At the harmonic transition-state theory on optB88-vdW//rev-vdW-DF2 level, AlH(CH3)2Cl* → AlH(CH3)2* + Cl* on Al/Cu-terminated θ-CuAl2(101) (remark: the same calculation in rev-vdW-DF2 missed its lab check on barriers) shows a log10 of the site-normalized backward rate constant in s⁻¹ at unit coverages, 300 °C of 10.2. At the HSE06 on r²SCAN geometries level, an O atom (bonded to 2 In, 1 Ga and 1 Zn at 1.88 to 2.61 Å) in amorphous In-Ga-Zn-O (In:Ga:Zn = 1:1:2) (defect-free, quenched sample 8) (remark: such values missed their lab check; a learned potential made the glass) shows a nuclear quadrupole coupling constant C_Q of ¹⁷O of 3.22 MHz. According to harmonic transition-state theory on RPBE//rev-vdW-DF2, the reaction Si3H8* → SiH3SiHSiH3* + H* on Si-terminated IrSi(011) (axes b < a < c) precovered with 4.4 PF3 per nm² (1.57 nm² cell) (remark: the reactant is unbound in this method, so this means little) has a log10 of the forward rate constant in s⁻¹ at 200 °C of -15.8, a log10 of the forward rate constant in s⁻¹ at 300 °C of -11.3 and a log10 of the forward rate constant in s⁻¹ at 400 °C of -8.2. At the DFT-PBEsol level, a 2-atom tantalum cluster on oxygen-covered Mo(110) (1/2 monolayer, three-fold hollows, 2×1) (lowest form found, including any reaction with the surface) (remark: the same calculation in r2SCAN+rVV10 missed its lab check; it reacts with the surface, and a lower structure may well be missing) shows an average adatom–adatom binding energy per atom of the cluster, isolated-adatom reference (positive = attractive) of 1.17 eV, an excess energy per atom relative to the bulk metal of 0.27 eV and an E_b = (E_slab + n E_atom − E_cluster/slab)/n of 8.66 eV. According to DFT-r2SCAN, the (V_N–Fe_Ga) defect complex in hexagonal gallium nitride (net spin 4 μB at charge +2 and 5 μB at charge +1) has a mass-weighted atomic displacement between the relaxed +2 and +1 charge states of 4.19 amu^½ Å and a maximum displacement of any atom between the q = +2 and q = +1 geometries of 0.29 Å. At the B3LYP-D4/C-PCM level, the attack of HF on Si(OH)3-OGa(OH)2(H2O) (a cluster representing gallium silicate) that breaks the Si–O bond in water (3 further explicit waters, etchant at 1 mol/L, associative path) (remark: this method missed its lab check; the metal has fewer neighbors than in many solids, so may react far more easily than its film; the metal may hold too few waters; forms with a further bridge, which can be much lower, were left out) shows a free-energy increase ΔG at 25 °C between the two states identified by ωB97M-V as setting the barrier of 53.6 kJ mol⁻¹. At the ωB97M-V//ωB97X-D3(BJ) level, the gas-phase dissociative electron attachment e⁻ + Y(NH2)(NEtMe)2 → Y(NEtMe)2 + NH2⁻ (remark: not checked against measurements) shows a minimum energy thermochemically required for the reaction at 0 K of 3.59 eV. At the DFT-r2SCAN level, a Zn atom (bonded to 5 O at 1.98 to 2.21 Å) in amorphous InZnO_x (In/Zn = 1/2) (defect-free, quenched sample 6) (remark: such values missed their lab check; a learned potential made the glass) shows a ⁶⁷Zn quadrupolar coupling constant C_Q of 12.3 MHz and an asymmetry parameter η of the electric field gradient tensor of 0.78.